DFT results

| Formula | Space group | Method | EFG V_zz (Ir) [×10²¹ V/m²] | Electric field gradient asymmetry η at the iridium nucleus |
|---|---|---|---|---|
| Sc₃Ir₂CuAl₃ | P6̄2m | r2SCAN | 29.7 | 0.00 |